Computed values

crystal & system & theory & remark & quadrupole coupling C_Q of ⁷¹Ga [MHz] & field-gradient asymmetry η \\
\hline
amorphous form of InGaZnO$_4$ & Ga atom (bonded to 5 O; 3.95 Å from the defect) at an O vacancy (charge 0; the missing O was bonded to 1 Ga and 2 Zn; nearest metals Zn at 1.8 Å, Zn at 2.4 Å, Ga at 3.5 Å, Zn at 3.6 Å and Zn at 3.6 Å) & r²SCAN & such values missed their lab check; a learned potential made the glass; it may ionize in a larger cell; includes a lasting rearrangement of the glass; the sign means little, as η is near 1 & 14.2 & 0.94 \\